DFT results

At the r2SCAN+rVV10 level, WTaSe<sub>3</sub>Te in Imm2, no. 44 shows a cell parameter a of 3.434 Å, a cell length b of 26.84 Å and a unit-cell parameter c of 5.940 Å.